Calculated properties

Pt3Ir6ZrHf2 (space group C2/m, No. 12), +1.5% biaxial strain in the (001) plane
functional: r²SCAN
distance from zirconium to the furthest atom in its first coordination sphere: 2.862 angstrom
lattice strain perpendicular to the (001) planes: -0.788 %

Zr2SSe2Te (space group Cm, No. 8), -0.5% uniaxial strain along [010]
functional: r²SCAN+D3(BJ)
distance from zirconium to the furthest atom in its first coordination sphere: 2.902 angstrom
average Poisson strain: 0.086 %

W2ZrS5Se (space group Cm, No. 8), at 1.5 GPa
functional: r²SCAN+rVV10
distance from zirconium to the furthest atom in its first coordination sphere: 2.657 angstrom
dilatation ΔV/V: -3.553 %

TiZrTe4 (space group C2/m, No. 12), +1.2% uniaxial strain along [100]
functional: rVV10
distance from zirconium to the furthest atom in its first coordination sphere: 2.915 angstrom
average Poisson strain: -0.264 %

ZrS3 (space group P21/m), -2% uniaxial strain along [100]
functional: HSE06+D3
distance from zirconium to the furthest atom in its first coordination sphere: 2.678 angstrom
average Poisson strain: 0.321 %

Zr6Al2GaC3 (space group C2/m), -2% biaxial strain in the (001) plane
functional: r²SCAN
distance from zirconium to the furthest atom in its first coordination sphere: 2.283 angstrom
lattice strain perpendicular to the (001) planes: 1.225 %

MgZr3N (space group Pmmm), at 4 GPa
functional: r²SCAN
distance from zirconium to the furthest atom in its first coordination sphere: 2.237 angstrom
dilatation ΔV/V: -3.594 %

HfZrV10 (space group C2/m), +1.6% biaxial strain in the (001) plane
functional: r²SCAN
distance from zirconium to the furthest atom in its first coordination sphere: 3.133 angstrom
lattice strain perpendicular to the (001) planes: -2.124 %

lead(II) zirconate (space group P21/m, No. 11), at 12 GPa
functional: r²SCAN
distance from zirconium to the furthest atom in its first coordination sphere: 2.260 angstrom
dilatation ΔV/V: -8.688 %

Zr3S3SeTe2 (space group Cm, No. 8), +3% biaxial strain in the (001) plane
functional: r²SCAN+D3(BJ)
distance from zirconium to the furthest atom in its first coordination sphere: 2.975 angstrom
lattice strain perpendicular to the (001) planes: -1.775 %

ZrSrSi2O7 (space group C2, No. 5), +2% biaxial strain in the (001) plane
functional: r²SCAN
distance from zirconium to the furthest atom in its first coordination sphere: 2.158 angstrom
lattice strain perpendicular to the (001) planes: -2.099 %

SnZrO4 (space group Cmmm, No. 65), at 2 GPa
functional: HSE
distance from zirconium to the furthest atom in its first coordination sphere: 2.100 angstrom
dilatation ΔV/V: -0.930 %

ZrTe2S6 (space group C2/m, No. 12), -2% biaxial strain in the (001) plane
functional: r²SCAN+D3(BJ)
distance from zirconium to the furthest atom in its first coordination sphere: 2.576 angstrom
lattice strain perpendicular to the (001) planes: 0.903 %

ZrSe5 (space group Cmcm, No. 63), -2.4% uniaxial strain along [001]
functional: r²SCAN+D3(BJ)
distance from zirconium to the furthest atom in its first coordination sphere: 2.750 angstrom
average Poisson strain: 0.435 %

β-barium fluorozirconate, +3% biaxial strain in the (001) plane
functional: HSE
distance from zirconium to the furthest atom in its first coordination sphere: 2.289 angstrom
lattice strain perpendicular to the (001) planes: -3.275 %

MoZr5 (space group C2/m, No. 12), -1.2% biaxial strain in the (001) plane
functional: r²SCAN
distance from zirconium to the furthest atom in its first coordination sphere: 3.717 angstrom
lattice strain perpendicular to the (001) planes: 1.142 %